First-principles data

At the r²SCAN+D3(BJ) level, Zr2SSe2Te (Cm, #8) shows a minimum first-shell distance around Zr of 2.563 Å and a longest Zr bond length in the first coordination shell of 2.904 Å.
At the hybrid DFT (HSE06) level, Rb2ZrCl2I4 (C2/m) shows a minimum first-shell distance around Zr of 2.438 Å and a longest Zr bond length in the first coordination shell of 2.438 Å.
At the DFT (r2SCAN) level, monoclinic ZrO2 (P21/c) shows a minimum first-shell distance around Zr of 2.054 Å and a longest Zr bond length in the first coordination shell of 2.266 Å.